Computed values

Q: What does SevenNet-0 (machine-learned potential) give for Sc2PSbO8 [Cmmm]?
A: The lowest ω_opt(Γ) (< 0 if imaginary) is 122.9 1/cm.

Q: What does PET-OMat-S (machine-learned potential) give for Co₄In₃Sn₂Sb [P3m1, no. 156]?
A: The lowest ω_opt(Γ) (< 0 if imaginary) is 65.87 1/cm.

Task: estimate the PBEsol result for Ba₆IrO [P3̄1m, no. 162].
Answer: lowest ω_opt(Γ) (< 0 if imaginary) 30.89 1/cm

Q: What does r2SCAN give for SrCdSSe [R3m]?
A: The lowest ω_opt(Γ) (< 0 if imaginary) is 74.04 1/cm.

Q: What does HSE12s give for Ti6CoPd [Pm-3]?
A: The lowest ω_opt(Γ) (< 0 if imaginary) is -130.5 1/cm.

Q: What does EAM (force field) give for Co4Cu3Ni [Immm]?
A: The lowest ω_opt(Γ) (< 0 if imaginary) is 140.2 1/cm.

Q: What does SG4 give for In₃Al₃As₂Sb₄ [P3m1, no. 156]?
A: The lowest ω_opt(Γ) (< 0 if imaginary) is 23.58 1/cm.

Task: estimate the LDA result for Hf5Mn4Ru [P4/mmm] (remark: doubtful).
Answer: lowest ω_opt(Γ) (< 0 if imaginary) 39.74 1/cm

Task: estimate the rVV10 result for IrSnS₄ [P2/m, no. 10].
Answer: lowest ω_opt(Γ) (< 0 if imaginary) 82.97 1/cm

Task: estimate the MACE-MPA-0 (machine-learned potential) result for ScCr5 [C2/m].
Answer: lowest ω_opt(Γ) (< 0 if imaginary) 108.3 1/cm

Q: What does PET-MAD-S 1.6 (machine-learned potential) give for ScTa2Al4 [I4/mmm]?
A: The lowest ω_opt(Γ) (< 0 if imaginary) is 120.7 1/cm.

Q: What does PET-OMat-S (machine-learned potential) give for Mo₃Au₅ [Cmmm, no. 65]?
A: The lowest ω_opt(Γ) (< 0 if imaginary) is 51.37 1/cm.

Task: estimate the PBEsol result for ZnHgSSe [P3m1].
Answer: lowest ω_opt(Γ) (< 0 if imaginary) 34.08 1/cm

Q: What does HSE06 give for TiPt6Sn [P4/mmm]?
A: The lowest ω_opt(Γ) (< 0 if imaginary) is 66.75 1/cm.

Task: estimate the PET-OMAD-S (machine-learned potential) result for ordered Ga₀.₅Sc₀.₅BN₂ [I4̄m2, no. 119] (remark: doubtful: it relaxed to a cell whose proportions differ from the given one's by over 8%).
Answer: lowest ω_opt(Γ) (< 0 if imaginary) -482.7 1/cm

Q: What does LDA give for NaSrSb [P6₃/mmc, no. 194]?
A: The lowest ω_opt(Γ) (< 0 if imaginary) is 69.43 1/cm.

Q: What does MACE-MPA-0 (machine-learned potential) give for Pt₅Rh₃ [R3̄m, no. 166]?
A: The lowest ω_opt(Γ) (< 0 if imaginary) is 84.10 1/cm.

Task: estimate the MACE-MPA-0 (machine-learned potential) result for Ca₃MgO [Pm3̄m, no. 221].
Answer: lowest ω_opt(Γ) (< 0 if imaginary) 117.1 1/cm

Q: What does PBEsol give for LaCN₂Cl [P2₁/m, no. 11] (-1.2% biaxial strain in the (001) plane)?
A: The lowest ω_opt(Γ) (< 0 if imaginary) is 78.61 1/cm, the direction-averaged optical dielectric constant is 4.920 and the directionally averaged long-wavelength refractive index is 2.218.

Task: estimate the PBEsol result for Ni₅Au₂Sn [I4/mmm, no. 139].
Answer: lowest ω_opt(Γ) (< 0 if imaginary) 92.22 1/cm

Task: estimate the r2SCAN result for PbOsF₆ [R3̄, no. 148] (remark: doubtful: the run may have ended in a false, metastable or unconverged electronic or spin state).
Answer: lowest ω_opt(Γ) (< 0 if imaginary) -950.5 1/cm

Q: What does PET-OMat-S (machine-learned potential) give for Ru₂V₂CN₃ [Cmmm, no. 65]?
A: The lowest ω_opt(Γ) (< 0 if imaginary) is -255.3 1/cm.

Q: What does SevenNet-l3i5 (machine-learned potential) give for Ti₅VFe₆ [Immm, no. 71]?
A: The lowest ω_opt(Γ) (< 0 if imaginary) is 115.4 1/cm.

Task: estimate the PET-OMat-S (machine-learned potential) result for Ag4In3Sb [Cmmm].
Answer: lowest ω_opt(Γ) (< 0 if imaginary) -28.26 1/cm

Q: What does r2SCAN+D3(BJ) give for C₁₁H₆ClO₃P [P1̄, no. 2]?
A: The lowest ω_opt(Γ) (< 0 if imaginary) is 34.20 1/cm.

Q: What does rVV10 give for V₅Te₂ [I4/mmm, no. 139]?
A: The lowest ω_opt(Γ) (< 0 if imaginary) is 28.86 1/cm.

Task: estimate the PBEsol result for Hf₃PN [Cmcm, no. 63].
Answer: lowest ω_opt(Γ) (< 0 if imaginary) 96.68 1/cm

Task: estimate the SevenNet-0+D3(BJ) (machine-learned potential) result for SrLa2Se2F4 [I4/mmm].
Answer: lowest ω_opt(Γ) (< 0 if imaginary) 48.77 1/cm

Q: What does PET-OMat-S (machine-learned potential) give for ScKSnS4 [Imma]?
A: The lowest ω_opt(Γ) (< 0 if imaginary) is 59.77 1/cm.

Q: What does SevenNet-0 (machine-learned potential) give for Zr₄NbC₃N₂ [R3̄m, no. 166]?
A: The lowest ω_opt(Γ) (< 0 if imaginary) is 84.13 1/cm.

Task: estimate the SevenNet-l3i5 (machine-learned potential) result for CsVSb [P4/nmm].
Answer: lowest ω_opt(Γ) (< 0 if imaginary) 32.95 1/cm

Q: What does PET-OMat-S (machine-learned potential) give for SrCa3Au4 [P3m1]?
A: The lowest ω_opt(Γ) (< 0 if imaginary) is 29.96 1/cm.